Simulation summary

[rev-vdW-DF2] hfac adsorbed on Ru(0001), hfac: hexafluoroacetylacetonate: shortest O–Ru bond length between adsorbate and surface = 2.15 Å, shortest C–Ru bond length between adsorbate and surface = 2.13 Å, d_O–C of the adsorbed species = 1.39 Å, longest C–C bond in the adsorbed species = 1.53 Å, longest C-F bond length in the adsorbate = 1.37 Å